First-principles data

Sn5Ge2Si5 (space group P1), neutral Ge vacancy (next to 2 Si and 2 Sn), 24-atom cell, from the pure elements by AM05 (remark: doubtful: it includes the strain energy of another functional's geometry) → E_form 1.7 eV
tetragonal Hf₃Sc₃Ru₄Ga₂ (space group I4/mmm) by HSE → bulk modulus K 150 GPa
monoclinic V₁₀Mo(1 0 0) surface (space group C2/m), film 15.9 angstroms in thickness by r2SCAN+D3(BJ)-ATM → D(E) averaged from about 0.2 eV below to about 0.2 eV above EF 1.287 states/eV per atom
tetragonal CdHg₄SSe₄(1 0 0) surface (space group I-4m2), film 4.3 angstroms in thickness by vdW-DF2 → EA 4.7 eV
TaIr2Ga (space group P4/mmm) by LDA → D(E) averaged from about 0.4 eV below to about 0.4 eV above EF 0.427 states/eV per atom
Ni3GeS4 (space group I-42m), Sb substituting for Ni (site 1 of 2), 1 in 12 by r²SCAN (remark: doubtful: it includes the strain energy of another functional's geometry) → substitution energy 2.3 eV
orthorhombic Rb₂AgVSe₄(1 0 0) surface (space group Fddd), film 7.4 angstroms in thickness by r2SCAN+rVV10 → EA 4.1 eV
CaTlSbCl6 (space group P312), (11-20) surface, 14.0 Å film by GGA-PBEsol → EA 3.7 eV
Na3LiNpO5 (space group Cm) by HISS (remark: doubtful) → hole effective mass (harmonic mean over directions) 2.948 m₀
monoclinic Mo₃P (space group C2) by GGA-PBEsol → D(E) averaged from about 0.4 eV below to about 0.4 eV above EF 0.686 states/eV per atom
orthorhombic Ca₂Pd₂Si (space group Fdd2), neutral point defect Si_{Pd}, cell size N_atoms = 30 by r2SCAN+SOC → D(E) averaged from about 0.4 eV below to about 0.4 eV above EF 0.354 states/eV per atom
hexagonal Mg₆ZnIn₂ (space group P-62m) by LDA → computed band gap 0.0 eV
W6P5N (space group P-62m) by GGA-PBEsol → computed band gap 0.0 eV
Cr3Si-type Nb₃Al, point defect As_{Nb}, on 1 of 24 sublattice sites by HISS → D(E) averaged from about 0.4 eV below to about 0.4 eV above EF 0.692 states/eV per atom
monoclinic FeCoNi₂B₂ (space group Cm), point defect Mn_{Co}, on 1 of 6 sublattice sites by r2SCAN+rVV10 → D(E) averaged from about 0.4 eV below to about 0.4 eV above EF 0.637 states/eV per atom, near-EF spin polarization -56.58 %, total magnetization of the cell 28.11 Bohr magnetons, maximum site-projected spin moment 3.011 Bohr magnetons
M-type GdTaO₄(0 1 0) surface (space group C2/c), film 11.0 angstroms in thickness by HSE12 → maximum site-projected spin moment 6.942 Bohr magnetons